First-principles data

Formula  System  Functional  Remark  Result
wurtzite GaN with Li on 8.33% of the cation sites and Nb on 8.33% of the cation sites  stress-free, one quasi-random Ga40Li4Nb4N48 cell, lowest unconstrained path found for polarization reversal in 48 formula units  HSE06 on r2SCAN+rVV10 geometries  -  theoretical E_gap (at the transition state) 1.97 eV
hydrogen at the coincidence-lattice interface of rhodium (111) with the nitrogen-terminated (111) face of TiN  most favourable interstitial site, a single solute atom per 1.00 nm², 16:13 in-plane cell ratio, misoriented by 13.9°, TiN strained -0.4%/-0.4%  r2SCAN  not checked against measurements; an idealized interface, with no sites tried inside the TiN  energy change on moving the solute from an interstitial site in bulk Rh to the segregation site -0.03 eV
amorphous InGaZnO4 with 6.9 OH groups/nm²  Si atom (bonded to 4 F, and to O of the surface) of intact adsorbed SiF4, θ = 0.86 nm⁻²  r2SCAN+rVV10  one small patch, and a learned potential made the glass; the surface is metastable, as it has a lower form; a bond of the surface opens  length of the shortest silicon–fluorine bond 1.59 angstrom; largest bond length d(Si–F) 1.82 angstrom; adsorbate–surface Si–O bond length 1.64 angstrom; z − z(top heavy atom of the adsorbate-free surface) 0.4 angstrom
COOH* on Si-terminated Mo3Si(110)  -  rev-vdW-DF2  -  minimum bond length from adsorbed-species oxygen to surface silicon 1.83 angstrom; minimum bond length from adsorbed-species carbon to surface molybdenum 2.17 angstrom; minimum bond length from adsorbed-species carbon to surface silicon 2.43 angstrom; d_max(O-C) within the adsorbate 1.33 angstrom; d(O–H) in the adsorbate 0.98 angstrom
amorphous In-Zn oxide (In:Zn = 1:1)  O atom (neighbours Zn at 1.96 Å (which has 4 O), In at 2.02 Å (5 O), In at 2.14 Å (6 O)), defect-free, quenched sample 1  r2SCAN ΔSCF  not checked against measurements; a learned potential made the glass  ΔBE(O 1s) relative to the O mean in the defect-free film -0.31 eV
α-Al2O3  Cr(Al) center, charge 0, spin 3/2, about C3 symmetry, nucleus: Al with 6 O at 1.85 to 1.99 Å, 2.64 Å from the atom with the most spin  r2SCAN on HSE06 geometries  -  quadrupole coupling constant C_Q(²⁷Al) 2.70 MHz; N↑ − N↓ in the atom's Voronoi cell 0.002 electrons
SeZn  (V(Se)–H(i)) defect complex, +1 charge state, C_2v configuration  HSE06 at r2SCAN's lattice  -  average H–Zn bond length (2 bonds of the defect H, 64-site supercell, single k-point) 1.791 angstrom
Ge(100)-(2×1):H,OH (one of each per dimer, OH at the same end of every dimer in a row)  band of the umbrella of CH3 bonded to N (3 modes per cell) at the reacting site after the step O-H* + Hf(NEtMe)4 → O-Hf(NEtMe)3* + HNEtMe, 1.3 nm² supercell  PBEsol  not checked against measurements; the product may have lower forms; rough, from few k-points  sum of the two in-plane components of the infrared intensity per cell 25 km/mol
Al(CH3O)I2* on Al-terminated Al3Ta(110)  -  r2SCAN+rVV10//rev-vdW-DF2  the same calculation in rev-vdW-DF2 missed its lab check on binding energies  Gibbs adsorption energy within the harmonic approximation at 200 °C and 10 Pa -1.79 eV; Gibbs adsorption energy within the harmonic approximation at 300 °C and 10 Pa -1.50 eV; Gibbs adsorption energy within the harmonic approximation at 400 °C and 10 Pa -1.21 eV
elementary step CH2C(CH)N* + * → CH2CN* + CH* on Si-terminated TaSi2(10-12)  -  r2SCAN+rVV10//rev-vdW-DF2  the same calculation in rev-vdW-DF2 missed its lab check  transition-state energy relative to the adsorbed reactant 0.75 eV
Si  (Ag(Si)–H(i)) defect complex, charge +1, spin 1/2, about C1 symmetry, nucleus: Si with 4 Si at 2.35 to 2.36 Å, 3.74 Å from the atom with the most spin  HSE06  the isotropic part lacks core polarization  ²⁹Si isotropic hyperfine coupling constant -16.3 MHz; ²⁹Si anisotropic HFCC A_aniso (A∥ = A_iso + 2A_aniso) -4.42 MHz
decomposition of *Mo(C6H6)2 to *Mo(C6H6) and *C6H6 on NH-modified Mo(110) (NH coverage 4.6 nm⁻²)  1.75 nm² surface supercell  rev-vdW-DF2  this method missed its lab check on clean surfaces' barriers; the saddle is mainly another motion than the bond's breaking  transition-state energy relative to the adsorbed reactant 1.17 eV
Ga vacancy (V_Ga) in an unsupported GaS monolayer  -  HSE06  such sites, shapes and spins missed their lab check  overall spin moment when the charge is +2 1 μB; overall spin moment when the charge is +1 0.0 μB; overall spin moment when the charge is 0 1 μB; overall spin moment when the charge is -1 0.0 μB; overall spin moment when the charge is -2 1 μB
gas-phase reaction Ag(hfac)(CO) → Ag(hfac) + CO  hfac: hexafluoroacetylacetonato  ωB97M-V//PBE0-D3(BJ)  not checked against measurements  ΔH_diss(298 K) of the bond 84.8 kJ mol⁻¹; reaction Gibbs free energy at 298 K and 1 bar 42 kJ mol⁻¹; reaction Gibbs free energy at 500 K and 1 bar 11 kJ mol⁻¹; reaction Gibbs free energy at 700 K and 1 bar -19 kJ mol⁻¹
reaction AlHFCl(g) + e⁻ → AlFCl(g) + H⁻(g)  -  CCSD(T)//ωB97X-D3(BJ)  not checked against measurements  reaction threshold energy from thermochemistry at 0 K 2.91 eV
an adlayer of NO on Si/Ti-terminated C54-TiSi2(131) (axes a < b < c)  1.11 nm² cell  r2SCAN+rVV10//rev-vdW-DF2  not checked against measurements; the surface itself rearranges; at best metastable in rev-vdW-DF2  adsorption energy per adsorbate averaged over the adlayer, 7.2 per square nanometre, negative if bound -2.79 eV; adsorption energy per adsorbate averaged over the adlayer, 8.1 per square nanometre, negative if bound -2.68 eV